Computed values

compound, system, functional, remark, result
amorphous GaZnO_x (Ga/Zn = 1/5), "O atom (bonded to 1 Ga and 3 Zn; 3.23 Å from the defect) at an O vacancy holding two H (charge 0; as two H on metals; the missing O was bonded to 1 Ga and 3 Zn; nearest metals Ga at 1.6 Å, Zn at 2.1 Å, Zn at 2.2 Å, Zn at 3.0 Å and Zn at 3.5 Å)", r²SCAN, such values missed their lab check; a learned potential made the glass; includes a lasting rearrangement of the glass, NQCC C_Q for ¹⁷O 1.57 MHz; quadrupolar asymmetry parameter η_Q 0.51
amorphous In-Ga-Zn oxide (In:Ga:Zn = 2:3:1), "O atom (neighbours Zn at 2.00 Å (which has 4 O), Ga at 2.05 Å (5 O), In at 2.15 Å (6 O), In at 2.32 Å (6 O)), defect-free, quenched sample 2, 1 eV broadening, energy scale calibrated to ZnO's measured peak", r2SCAN with a full core hole, such values missed their lab check; a learned potential made the glass, "onset energy of the oxygen K-edge NEXAFS spectrum at the 0.25 Mb level 532.23 eV; center of mass of the O K-edge XAS spectrum between 528 and 548 eV 538.18 eV; X-ray absorption peak energy E_p (O K edge, 1st of 3 peaks) 534.3 eV; O K-edge XAS peak position (peak 2 of 3) 539.6 eV; O K-edge photoabsorption peak location (no. 3 of 3) 547.0 eV"